DFT results

hcp aluminum, +1.6% [0001] uniaxial strain, lateral dimensions fixed by DFT-PBEsol (remark: doubtful) → energy relative to the unstrained cell 2.006 meV/atom
orthorhombic Sr2OI2 (Ibam, orthorhombic), biaxial ε∥ = +2%, (100) plane by PET-OMat-S+D3(BJ) (machine-learned potential) → energy relative to the unstrained cell 3.180 meV/atom, mean in-plane stress, positive in tension 0.805 GPa
rhombohedral BiLiS2 (R-3m, rhombohedral), biaxial ε∥ = -0.75%, (0001) plane by DFT-r2SCAN → energy relative to the unstrained cell 0.936 meV/atom, mean in-plane stress, positive in tension -0.883 GPa
monoclinic ordered Zn0.5Hg0.5Se (Cm, monoclinic), +2% [001] uniaxial strain, lateral dimensions fixed by MACE-MPA-0 (machine-learned potential) → energy relative to the unstrained cell 2.382 meV/atom, uniaxial stress, positive in tension 1.392 GPa
27R-silicon carbide, uniaxial strain ε = -1% along [0001] by PET-OMat-S (machine-learned potential) → energy relative to the unstrained cell 1.767 meV/atom, uniaxial stress, positive in tension -5.397 GPa
tetragonal zinc germanium phosphide (P-4m2, tetragonal), biaxial ε∥ = +3%, (001) plane by DFT-r2SCAN → energy relative to the unstrained cell 14.93 meV/atom, mean in-plane stress, positive in tension 3.880 GPa
MgY3N (Pm-3m), +3% biaxial strain in the (001) plane, other dimensions held by DFT-r2SCAN → energy relative to the unstrained cell 20.89 meV/atom, mean in-plane stress, positive in tension 4.420 GPa
trigonal ordered Sn0.6Ge0.4S2 (P-3m1, trigonal), -2.4% (0001) biaxial strain, out-of-plane dimension fixed by rVV10 → energy relative to the unstrained cell 13.31 meV/atom, mean in-plane stress, positive in tension -4.213 GPa
tetragonal CuNaC2 (P4/mmm, tetragonal), +1% [100] uniaxial strain, lateral dimensions fixed by mBEEF → energy relative to the unstrained cell 0.246 meV/atom, uniaxial stress, positive in tension 0.587 GPa
rhombohedral ordered In0.6Al0.4P0.2Sb0.8 (R3m, rhombohedral), biaxial ε∥ = +3%, (0001) plane by GAM → energy relative to the unstrained cell 14.72 meV/atom, mean in-plane stress, positive in tension 2.317 GPa
zinc-blende aluminum phosphide, uniaxial strain ε = +2% along [110] by PBEsol+D3 → energy relative to the unstrained cell 2.930 meV/atom, uniaxial stress, positive in tension 2.338 GPa
monoclinic HgCs2Po2 (C2/m, monoclinic), uniaxial strain ε = +1.5% along [001] by PET-MAD-S 1.6 (machine-learned potential) → energy relative to the unstrained cell 0.684 meV/atom, uniaxial stress, positive in tension 0.121 GPa
cubic ZrCa6Se8 (Fm-3m, cubic), biaxial ε∥ = -0.75%, (001) plane by PET-MAD-S 1.6 (machine-learned potential) → energy relative to the unstrained cell 1.026 meV/atom, mean in-plane stress, positive in tension -0.839 GPa
chalcopyrite TlCuTe2, biaxial ε∥ = -1.5%, (001) plane by PET-MAD-S 1.6 (machine-learned potential) → energy relative to the unstrained cell 2.067 meV/atom, mean in-plane stress, positive in tension -0.682 GPa
Sr2Ru4Si2AsP (Amm2), -3% uniaxial strain along [010], other dimensions held by MACE-MPA-0 (machine-learned potential) → energy relative to the unstrained cell 13.30 meV/atom, uniaxial stress, positive in tension -7.758 GPa
tetragonal PbZnP2 (I-42d, tetragonal), +3% (001) biaxial strain, out-of-plane dimension fixed by DFT (LDA) → energy relative to the unstrained cell 18.79 meV/atom, mean in-plane stress, positive in tension 4.143 GPa